First-principles data

According to r2SCAN+rVV10, an O vacancy near the interface of amorphous Al2O3 on single-layer WSe2 (4.3 Å into the amorphous Al2O3 from interface 2, at a site bonded to 3 Al, Fermi level at the VBM of monolayer WSe2, against O2 molecules) (remark: one site in one model; not checked against measurements) has a ΔEf, charge state +1 of 5.28 eV and a ΔEf, charge state 0 of 6.47 eV.
At the RPBE on r2SCAN geometries level, platinum hopping between interstitial positions in trigonal W2C (P-31m) (remark: not checked against measurements) shows an in-plane migration barrier, (001) plane of 1.54 eV, a migration energy for three-dimensional diffusion of 2.52 eV and a solution energy at the highest saddle point, relative to bulk Pt of 6.08 eV.
At the binary-encounter-Bethe (BEB) theory on G0W0 levels//ωB97X-D3(BJ) level, gaseous AlH(OMe)2 (name: hydridodimethoxoaluminium) (remark: not checked against measurements) shows an electron-impact total ionization cross section (TICS) at 100 eV of 12.4 Å², an electron-impact total ionization cross section (TICS) at 200 eV of 10.1 Å², an electron-impact total ionization cross section (TICS) at 500 eV of 5.99 Å² and an electron-impact total ionization cross section (TICS) at 1000 eV of 3.65 Å².
According to r2SCAN, an Rh atom dissolved interstitially in amorphous AlN (charge -1, Fermi level at mid-gap, mean over cells' lowest sites) (remark: not checked against measurements; a learned potential made the glass) has a dissolution energy relative to bulk Rh of 1.56 eV and a solution energy relative to a free Rh atom of -3.84 eV.
According to r2SCAN+rVV10//rev-vdW-DF2, Hf(N(CH3)2)Cp(NH) adsorbed on Hf/N-terminated HfN(100) (remark: the same calculation in rev-vdW-DF2 missed its lab check) has a formation energy w.r.t. Hf(s) + CH4(g) + NH3(g) + H2(g) of 3.21 eV.
At the r2SCAN+rVV10 level, a perovskite-type SrTiO3/SrZrO3 superlattice with (001) interfaces (3 and 1 cation planes in turn, stress-free, space group Pc, pseudocubic axes a ≤ b) (remark: not checked against measurements; the cell is polar, so this may be a frozen ferroelectric's response; its symmetry isn't settled; omits the quantum motion that keeps real SrTiO3 non-polar) shows a formal-charge ionic polarization of 13.9 μC/cm².
At the r2SCAN on r2SCAN+rVV10 geometries level, wurtzite GaN with Ti replacing Ga at the 180° domain wall on (21-30) (an IDB* with a kink every 2½ cells, whose step moves those kinks, charge +1, one defect per 87 Å² of wall) (remark: not checked against measurements; uncorrected for its images' field, which can attract the wall) shows an energy barrier for the domain wall to step through the defect in the easier direction of 0.880 eV, a migration barrier for the domain-wall step through the defect, harder direction of 0.882 eV, a ΔE_barrier for the DW to pass the defect, overall, easier direction of 1.316 eV and an overall migration barrier of the domain wall past the defect in the harder direction of 1.316 eV.
According to r2SCAN-D4//ωB97X-D3(BJ), the gas-phase dissociative ionization e⁻ + BCl2(NMe2) → BCl2 + NMe2⁺ (rearranged) + 2 e⁻ (remark: not checked against measurements) has a 0 K thermochemical limit for the reaction of 10.95 eV.